compound & space group & theory & formation energy per atom [eV atom⁻¹] \\
\hline
Mg2Sc & P63/mmc & MACE-MPA-0 (machine-learned potential) & 0.0 \\